Crystal & Space group & Theory & Result & expt. \\
\hline
Zn₃MoO₅ & P3 & r2SCAN meta-GGA & density ρ 5.72 g/cm3; decomposition energy (negative if stable) 67 meV/atom; cohesive energy (E_coh) 4.44 eV/atom & - \\
NaTaWN₄ & Pm & r2SCAN meta-GGA & density ρ 7.89 g/cm3; decomposition energy (negative if stable) 33 meV/atom; cohesive energy (E_coh) 5.97 eV/atom & - \\
Ta₄B₃ & I4̄3d & r2SCAN meta-GGA & density ρ 14.19 g/cm3; decomposition energy (negative if stable) 216 meV/atom; cohesive energy (E_coh) 7.77 eV/atom; density of states at the Fermi level 0.40 per eV per atom & - \\
Na₁₃Sn₄TcO₁₈ & C2 & r²SCAN+rVV10 & density ρ 4.49 g/cm3; decomposition energy (negative if stable) 22 meV/atom; cohesive energy (E_coh) 4.29 eV/atom & - \\
HoTi3Sn & P-3 & r2SCAN meta-GGA & density ρ 5.83 g/cm3; decomposition energy (negative if stable) 315 meV/atom; density of states at the Fermi level 0.91 per eV per atom & - \\
NbS₄ & P1̄ & r²SCAN+rVV10 & density ρ 3.41 g/cm3; cohesive energy (E_coh) 4.57 eV/atom & NbS4 (amorphous): density = 3.38 g/cm³ (mechanochemically prepared powder, gas pycnometry) \\
Ni2WO5 & P-1 & r²SCAN+rVV10 & density ρ 7.55 g/cm3; decomposition energy (negative if stable) 29 meV/atom; cohesive energy (E_coh) 5.86 eV/atom & - \\
AlSi & I4/mmm & r2SCAN meta-GGA & density ρ 2.94 g/cm3; decomposition energy (negative if stable) 308 meV/atom; cohesive energy (E_coh) 3.82 eV/atom; density of states at the Fermi level 0.38 per eV per atom & - \\
Zn₂InN & Pmm2 & r2SCAN meta-GGA & density ρ 7.22 g/cm3; decomposition energy (negative if stable) 67 meV/atom; cohesive energy (E_coh) 2.52 eV/atom; density of states at the Fermi level 0.15 per eV per atom & - \\
SrNi₄O₈ & R3̄m & r²SCAN+U & density ρ 4.50 g/cm3; decomposition energy (negative if stable) 38 meV/atom & - \\
TiNi5Ge & Amm2 & r2SCAN meta-GGA & density ρ 8.62 g/cm3; decomposition energy (negative if stable) 29 meV/atom; cohesive energy (E_coh) 4.91 eV/atom; density of states at the Fermi level 0.37 per eV per atom & - \\
Cu₂SiO₃(SeO₃) & P1̄ & r²SCAN+rVV10 & density ρ 4.24 g/cm3; decomposition energy (negative if stable) 40 meV/atom; cohesive energy (E_coh) 4.74 eV/atom & - \\